Computed values

monoclinic V₃CaO₈ (C2/m, monoclinic)
functional: hybrid DFT (HSE06)
remark: the magnetic order is undecided
largest site-resolved magnetic moment: 0.77 μB
saturation magnetisation μ_0M_s: 0.07 T
E(lowest non-FM order) − E(FM): 0.0 meV per magnetic atom